Simulation summary

formula & case & theory & remark & electron-impact total ionization cross section (TICS) at 10 eV [Å²] & electron-impact total ionization cross section (TICS) at 12 eV [Å²] & electron-impact total ionization cross section (TICS) at 15 eV [Å²] & electron-impact total ionization cross section (TICS) at 20 eV [Å²] & electron-impact total ionization cross section (TICS) at 30 eV [Å²] & electron-impact total ionization cross section (TICS) at 50 eV [Å²] \\
\hline
gaseous ScEtCl2 & name: dichloro(ethyl)scandium & binary-encounter-Bethe (BEB) theory on G0W0 levels//ωB97X-D3(BJ) & not checked against measurements & 0.0678 & 0.506 & 2.83 & 6.80 & 12.0 & 16.0 \\
gaseous P(NH2)(NHtBu)2 & name: aminobis(tert-butylamino)phosphine & binary-encounter-Bethe (BEB) theory on G0W0 levels//ωB97X-D3(BJ) & not checked against measurements & 0.710 & 1.81 & 5.38 & 13.3 & 24.7 & 33.9 \\
gaseous BBr & name: boron monobromide & binary-encounter-Bethe (BEB) theory on G0W0 levels//ωB97X-D3(BJ) & not checked against measurements & 0.00147 & 0.316 & 1.27 & 2.84 & 4.76 & 6.02 \\
gaseous SeMe(vinyl) & name: methyl(vinyl)selenium & binary-encounter-Bethe (BEB) theory on G0W0 levels//ωB97X-D3(BJ) & not checked against measurements & 0.494 & 1.19 & 2.78 & 5.74 & 9.78 & 12.7 \\